Cu3Au7 (C2/m, no. 12) by r2SCAN meta-GGA => unscreened plasma frequency 7.37 eV, rms electron group velocity at E_F 10.9 ×10⁵ m/s, ρλ 10.4 ×10⁻¹⁶ Ω m², ω_p,min 6.56 eV, Drude plasma energy (maximum over directions) 7.88 eV, ρλ product along the best axis 9.48 ×10⁻¹⁶ Ω m²
ScNbAs2 (R3m) by r2SCAN meta-GGA => CIE L* 73, redness (a*) -1, yellowness (b*) 4, chroma (C*_ab) 5